Simulation summary

According to HSE06 on r2SCAN geometries, an O atom (bonded to 3 In; 3.71 Å from the defect) at interstitial H (charge -1; as H on metal; nearest metals Zn at 1.7 Å, In at 1.8 Å, Ga at 2.8 Å, In at 3.3 Å and In at 3.4 Å) in amorphous 4:1:1 indium-gallium-zinc oxide (remark: such values missed their lab check; a learned potential made the glass; usually not the lowest form at this charge) has a ¹⁷O C_Q of 4.82 MHz.

At the HSE06 on r2SCAN geometries level, an O atom (bonded to 1 In and 2 Ga; 3.84 Å from the defect) at interstitial H (charge -1; as a hydroxyl; nearest metals Zn at 2.5 Å, Zn at 2.6 Å, In at 2.8 Å, Ga at 2.9 Å and Zn at 3.1 Å) in InGaZnO4 (amorphous, low density, 5.24 g/cm³) (remark: such values missed their lab check; a learned potential made the glass; the structure isn't a minimum in HSE06; metals trap two of the electrons, and in HSE06 such forms are almost never as stable as charge +1; the sign means little, as η is near 1) shows a ¹⁷O C_Q of 4.74 MHz.

According to HSE06 on r2SCAN geometries, an O atom (bonded to 4 In at 2.15 to 2.35 Å) in amorphous In-Zn oxide (In:Zn = 5:1) (defect-free, quenched sample 6) (remark: such values missed their lab check; a learned potential made the glass) has a ¹⁷O C_Q of -1.96 MHz.

According to HSE06 on r2SCAN geometries, an O atom (bonded to 2 In and 2 Zn at 1.97 to 2.28 Å) in amorphous indium zinc oxide with an atomic In:Zn ratio of 1:2 (melt-quench model no. 5, without defects) (remark: such values missed their lab check; a learned potential made the glass) has a ¹⁷O C_Q of -3.46 MHz.

According to LAK on r2SCAN geometries, an O atom (bonded to 2 In and 1 Ga; 3.62 Å from the defect) at interstitial H (charge +1; as a hydroxyl; nearest metals In at 2.7 Å, In at 2.7 Å, In at 2.8 Å, Ga at 3.1 Å and In at 3.5 Å) in amorphous In-Ga oxide (In:Ga = 3:1) (remark: such values missed their lab check; a learned potential made the glass) has a ¹⁷O C_Q of 4.35 MHz.

At the HSE06 on r2SCAN geometries level, an O atom (neighbours Ga at 1.86 Å (which has 3 O), Zn at 1.96 Å (4 O), Zn at 2.02 Å (5 O), Zn at 2.03 Å (5 O); 2.9 Å from the defect) at an O vacancy (charge 0; the missing O was bonded to 1 In, 1 Ga and 2 Zn; nearest metals Ga at 1.4 Å, Zn at 1.6 Å, Zn at 1.7 Å, In at 2.7 Å and Zn at 3.3 Å) in amorphous 5:1:6 indium-gallium-zinc oxide (remark: such values missed their lab check; a learned potential made the glass) shows a ¹⁷O C_Q of -3.08 MHz and an EFG asymmetry parameter η of 0.75.

According to DFT (r2SCAN), an O atom (bonded to 1 In, 2 Ga and 1 Zn; 3.60 Å from the defect) at interstitial H (charge -1; as H on metal; nearest metals In at 1.8 Å, In at 1.9 Å, Ga at 2.9 Å, Ga at 3.0 Å and Ga at 3.1 Å) in amorphous 3:2:1 indium-gallium-zinc oxide (remark: such values missed their lab check; a learned potential made the glass; usually not the lowest form at this charge; includes a lasting rearrangement of the glass) has a ¹⁷O C_Q of -1.16 MHz and an EFG asymmetry parameter η of 0.16.

According to DFT (r2SCAN), an O atom (bonded to 2 In and 1 Ga; 2.97 Å from the defect) at an O vacancy (charge 0; the missing O was bonded to 1 In and 2 Ga; nearest metals Ga at 1.5 Å, Ga at 1.8 Å, In at 2.9 Å, In at 2.9 Å and Zn at 3.2 Å) in amorphous 1:2:1 indium-gallium-zinc oxide (remark: such values missed their lab check; a learned potential made the glass) has a ¹⁷O C_Q of 4.37 MHz and an EFG asymmetry parameter η of 0.45.

At the LAK on r2SCAN geometries level, an O atom (bonded to 2 Ga and 2 Zn; to 2 Ga and 1 Zn without the defect; 3.75 Å from the defect) at an O vacancy with one H 2.0 Å away (charge -1; as H on metal; the missing O was bonded to 2 Ga and 2 Zn; the metals nearest to the vacant site are Ga at 1.5 Å, Zn at 1.6 Å, Ga at 2.0 Å, Zn at 2.7 Å and Zn at 2.8 Å) in amorphous Ga-Zn oxide (Ga:Zn = 2:1) (remark: such values missed their lab check; a learned potential made the glass; metals trap two of the electrons; the sign means little, as η is near 1) shows a ¹⁷O C_Q of -3.05 MHz.

According to LAK on r2SCAN geometries, an O atom (bonded to 2 Ga and 2 Zn; 3.40 Å from the defect) at an O vacancy (charge +2; the missing O was bonded to 2 In and 2 Zn; nearest metals In at 1.8 Å, Zn at 2.0 Å, Zn at 2.3 Å, In at 3.0 Å and Ga at 3.3 Å) in amorphous In-Ga-Zn oxide (In:Ga:Zn = 2:3:1) (remark: such values missed their lab check; a learned potential made the glass) has a ¹⁷O C_Q of 2.83 MHz.

According to LAK on r2SCAN geometries, an O atom (bonded to 3 Ga; 3.63 Å from the defect) at interstitial H (charge +1; as a hydroxyl; nearest metals Ga at 2.3 Å, Ga at 2.4 Å, Ga at 2.7 Å, Ga at 2.9 Å and Ga at 3.0 Å) in amorphous gallium zinc oxide with an atomic Ga:Zn ratio of 5:1 (remark: such values missed their lab check; a learned potential made the glass) has a ¹⁷O C_Q of 6.31 MHz.

At the DFT (r2SCAN) level, an O atom (bonded to 2 In and 2 Zn; 3.34 Å from the defect) at interstitial H (charge +1; as a hydroxyl; nearest metals Zn at 2.2 Å, Zn at 2.4 Å, Zn at 2.5 Å, Zn at 2.6 Å and Zn at 3.0 Å) in amorphous indium zinc oxide with an atomic In:Zn ratio of 1:5 (remark: such values missed their lab check; a learned potential made the glass; includes a lasting rearrangement of the glass) shows a ¹⁷O C_Q of -2.40 MHz and an EFG asymmetry parameter η of 0.36.